DFT results

* monoclinic TaTi₂Sn₂Se₁₀ in C2/m, atomically thin sheet, 2L: r2SCAN+D3(BJ) ⟨dNN⟩ 2.551 angstrom, height difference Δz between the highest and lowest atoms 9.259 angstrom, average interlayer distance d 6.131 angstrom
* LaIn, (110)-oriented film, thickness ≈ 14 Å, Ag substituted for the outermost In: DFT-PBEsol ⟨dNN⟩ 3.206 angstrom, height difference Δz between the highest and lowest atoms 10.75 angstrom, substituent–host nearest-neighbor distance in the film 3.099 angstrom
* triclinic ZrS₂IBr in P-1, atomically thin sheet, 1L nanosheet: HSE06+D3 ⟨dNN⟩ 2.465 angstrom, height difference Δz between the highest and lowest atoms 3.947 angstrom, lattice parameter a 6.942 angstrom, b lattice parameter 7.046 angstrom
* La3Pt3Ni in Imm2, (100) surface, 8.1 Å film: DFT-r2SCAN ⟨dNN⟩ 2.708 angstrom, film thickness (nucleus to nucleus) 6.716 angstrom, minimum interatomic distance 2.419 angstrom
* CuIrS2 in P21/m, (110) surface, 12.2 Å film: DFT-PBEsol ⟨dNN⟩ 2.245 angstrom, film thickness (nucleus to nucleus) 10.26 angstrom, minimum interatomic distance 2.168 angstrom
* (0 1 0)-oriented orthorhombic RbK₂Cl₃ surface in Immm, 12.7 Å thick film: DFT-r2SCAN ⟨dNN⟩ 3.165 angstrom, film thickness (nucleus to nucleus) 9.801 angstrom, minimum interatomic distance 3.143 angstrom
* (0 1 0)-oriented orthorhombic TiTaMo₄ surface in Cmmm, 4.8 Å thick film: DFT-r2SCAN ⟨dNN⟩ 2.626 angstrom, film thickness (nucleus to nucleus) 2.763 angstrom, minimum interatomic distance 2.626 angstrom
* (1 1 0)-oriented monoclinic Ca₃Pd₂As₄ surface in C2/m, 8.1 Å thick film: DFT-r2SCAN ⟨dNN⟩ 2.568 angstrom, film thickness (nucleus to nucleus) 6.266 angstrom, minimum interatomic distance 2.361 angstrom
* Na2ZrSe3 in C2/m, (010) surface, 12.0 Å film: DFT-PBEsol ⟨dNN⟩ 2.700 angstrom, film thickness (nucleus to nucleus) 11.12 angstrom, minimum interatomic distance 2.487 angstrom
* RuCoCu2 in P4/mmm, (110) surface, 8.8 Å film: DFT-PBEsol ⟨dNN⟩ 2.439 angstrom, film thickness (nucleus to nucleus) 7.057 angstrom, minimum interatomic distance 2.348 angstrom
* (11-20)-oriented rhombohedral ScHf₂Zr₄ surface in R-3m, 7.9 Å thick film: DFT-r2SCAN ⟨dNN⟩ 3.051 angstrom, film thickness (nucleus to nucleus) 6.499 angstrom, minimum interatomic distance 2.994 angstrom
* Li2ZnSi in P63/mmc, (0001) surface, 4.1 Å film: DFT-r2SCAN ⟨dNN⟩ 2.515 angstrom, film thickness (nucleus to nucleus) 2.612 angstrom, minimum interatomic distance 2.417 angstrom
* Zr2PdAl3 in P63/mmc, (10-10) surface, 4.6 Å film: DFT-r2SCAN ⟨dNN⟩ 2.722 angstrom, film thickness (nucleus to nucleus) 3.237 angstrom, minimum interatomic distance 2.575 angstrom
* roterbärite (CuPdBiSe₃), (0 1 0) surface plane, 7.9 Å thick film: DFT-r2SCAN ⟨dNN⟩ 2.435 angstrom, film thickness (nucleus to nucleus) 6.564 angstrom, minimum interatomic distance 2.324 angstrom
* (0 0 1)-oriented tetragonal Zr₂Nb surface in P4/nmm, 11.3 Å thick film: DFT-r2SCAN ⟨dNN⟩ 2.949 angstrom, film thickness (nucleus to nucleus) 9.071 angstrom, minimum interatomic distance 2.769 angstrom
* (1 0 0)-oriented tetragonal rutile VO₂ surface, 11.3 Å thick film: DFT-r2SCAN ⟨dNN⟩ 1.849 angstrom, film thickness (nucleus to nucleus) 11.04 angstrom, minimum interatomic distance 1.739 angstrom
* (10-10)-oriented hexagonal YbCuBi surface in P6₃mc, 4.0 Å thick film: DFT-r2SCAN ⟨dNN⟩ 2.683 angstrom, film thickness (nucleus to nucleus) 2.771 angstrom, minimum interatomic distance 2.552 angstrom
* (1 1 0)-oriented tetragonal BaPdCuGa₂ surface in P4/nmm, 10.9 Å thick film: DFT-r2SCAN ⟨dNN⟩ 2.656 angstrom, film thickness (nucleus to nucleus) 9.062 angstrom, minimum interatomic distance 2.418 angstrom
* Co3Ni3Cu in P63/m, (0001) surface, 10.0 Å film: DFT-r2SCAN ⟨dNN⟩ 2.430 angstrom, film thickness (nucleus to nucleus) 8.285 angstrom, minimum interatomic distance 2.413 angstrom
* (0 0 1)-oriented tetragonal ZrNi₄P₂ surface in P4₂/mnm, 5.3 Å thick film: DFT-r2SCAN ⟨dNN⟩ 2.272 angstrom, film thickness (nucleus to nucleus) 3.715 angstrom, minimum interatomic distance 2.189 angstrom
* (10-11)-oriented rhombohedral Ca₄S₃ surface in R-3m, 10.2 Å thick film: DFT-r2SCAN ⟨dNN⟩ 2.699 angstrom, film thickness (nucleus to nucleus) 9.765 angstrom, minimum interatomic distance 2.565 angstrom
* Cd₂HgTe₃, (010)-oriented film, ≈14-Å-thick layer, film plane {110} in the underlying cubic frame, outermost Te exchanged for S: DFT-PBEsol ⟨dNN⟩ 2.662 angstrom, height difference Δz between the highest and lowest atoms 11.07 angstrom, substituent–host nearest-neighbor distance in the film 2.526 angstrom
* (0 0 1)-oriented tetragonal Sc₂MoO₆ surface in P4₂/mnm, 18.5 Å thick film: DFT-HSE06 ⟨dNN⟩ 1.927 angstrom, film thickness (nucleus to nucleus) 16.75 angstrom, minimum interatomic distance 1.829 angstrom
* (0 1 0)-oriented triclinic AuGaTe₃ surface in P-1, 19.2 Å thick film: DFT-PBEsol ⟨dNN⟩ 2.628 angstrom, film thickness (nucleus to nucleus) 18.40 angstrom, minimum interatomic distance 2.576 angstrom